Simulation summary

| Formula | System | Theory | Remark | Result |
|---|---|---|---|---|
| *N2H4 + *F → *NH2NH + *HF on Mo(110) | - | RPBE//rev-vdW-DF2 | not checked against measurements | energy of reaction with all species adsorbed separately 0.34 eV |
| RhH(PF3)3(ads) → RhH(PF3)2(ads) + PF3(ads) on Rh(111) | - | RPBE//rev-vdW-DF2 | this method puts whole depositions too far uphill; a bond is so stretched that an adsorbate may be little more than its pieces; a ligand is bound by another atom than usual | energy of reaction with all species adsorbed separately -0.65 eV |
| dissociation of SiH2N(C(CH3)(NCH3))(CH3)* into SiHN(C(CH3)(NCH3))(CH3)* and H* on Si-terminated CoSi2(111) | - | r2SCAN+rVV10//rev-vdW-DF2 | not checked against measurements | energy of reaction with all species adsorbed separately -0.16 eV |
| bare bixbyite In2O3(111) | reaction HfCl4 → HfCl3* + Cl* (dissociative adsorption), cell cross-section 1.78 nm² parallel to the surface | r2SCAN+rVV10 | not checked against measurements | reaction energy ΔE, separated reactants → product, at the most favorable site found -3.58 eV |
| N2H4(ads) → NH2NH(ads) + H(ads) on Ru(0001) at a PhEt precoverage of 1.3 nm⁻² | 1.59 nm² cell, PhEt: ethylbenzene | rev-vdW-DF2 | not checked against measurements | energy of reaction with all species adsorbed separately -0.78 eV |
| clean (110) surface of AlAs | reaction In (adatom) + Al (top layer) → In (top layer) + Al (adatom) (an adatom's exchange into the top layer), cell cross-section 1.36 nm² parallel to the surface | rev-vdW-DF2//r2SCAN+rVV10 | not checked against measurements | energy of reaction 1.06 eV; ΔEr (product at best site found) 1.04 eV |
| amorphous SiO2 with 4.1 OH per nm² | reaction [C4H12NSi]* + Ru(chd)(CO)3 → [C4H12NSi]Ru(chd)(CO)2* + CO (Ru(chd)(CO)3 = tricarbonyl(1,3-cyclohexadiene)ruthenium) at a full inhibitor layer of bis(dimethylamino)dimethylsilane (bound by SiMe2(NMe2)2 + H* → SiC4H12N* + C2H7N; 2.1 per nm²), less one molecule per cell,, 1.45 nm² cell | rev-vdW-DF2//r2SCAN+rVV10 | not checked against measurements; one patch of a glass that a learned potential made; the reference layer relaxed to a lower form; the slab has a lower form | reaction energy from the separated reactants to the adsorbed products 0.67 eV; reaction energy from the separated reactants to the separated products 0.81 eV |
| otherwise H-covered Al0.25Ga0.75N(0001) | reaction NH2* + H* → NH3(g) (recombinative desorption) at two neighbouring top atoms (Ga-NH2 and Ga-H), H on three top atoms in four, 1.04 nm² cell | rev-vdW-DF2//r2SCAN+rVV10 | not checked against measurements; one random arrangement of the alloy; the surface rearranged as it relaxed | reaction energy to the separated products 2.69 eV; reaction energy, final state = products on the surface before desorption 0.89 eV; desorption energy of the gaseous product 1.79 eV |
| breakdown of Al(C2H5)F already adsorbed on Al/Co-terminated CoAl(110) into AlF* and C2H5* | - | rev-vdW-DF2 | this method puts whole depositions too far uphill | energy of reaction with all species adsorbed separately -0.23 eV |
| surface reaction BH3_ads → BH2_ads + H_ads on single-crystal W(110) | - | RPBE//rev-vdW-DF2 | not checked against measurements | energy of reaction with all species adsorbed separately -0.26 eV |
| H loss from cyclo[CH2CH2CH2CH2CH]* to the surface, giving cyclo[CH2CH2CH2CHCH]* + H*, on N/Ti-terminated TiN(100) | - | rev-vdW-DF2 | not checked against measurements | energy of reaction with all species adsorbed separately 0.62 eV |
| reaction H2* + Cl* → HCl* + H* on Cu(111) | - | optB88-vdW//rev-vdW-DF2 | not checked against measurements | energy of reaction with all species adsorbed separately 0.81 eV |
| clean platinum (111) surface | reaction RuCp2 → C10H9Ru* + H* (by C-H scission; RuCp2 = bis(cyclopentadienyl)ruthenium), cell footprint 1.07 nm² | r2SCAN+rVV10 | not checked against measurements; its electronic state is in doubt | reaction energy from the separated reactants to the adsorbed products -2.06 eV |
| Si0.5Ge0.5(100)-(2×1) with one H per dimer atom | etch step (*Ge)2(*SiH)GeH + H2O2(g) → (*Ge)(*SiH)GeH(OH) + *Ge(OH) (H2O2 breaking the Ge-Ge back bond), simulation cell with a 1.22 nm² cross-section parallel to the surface | rev-vdW-DF2//r2SCAN+rVV10 | not checked against measurements; one random arrangement of the alloy; other bonds change too | reaction energy from the separated reactants to the product -2.63 eV |
| surface reaction CH3NH_ads → CH3N_ads + H_ads on single-crystal Ir(111) | - | rev-vdW-DF2 | not checked against measurements | energy of reaction with all species adsorbed separately -0.46 eV |
| the reaction Ir(CH2CHCH2)(CO)* → Ir(CO)* + CH2CHCH2* on Al/Ir-terminated IrAl(110) | - | optB88-vdW//rev-vdW-DF2 | this method puts whole depositions too far uphill | energy of reaction with all species adsorbed separately 0.41 eV |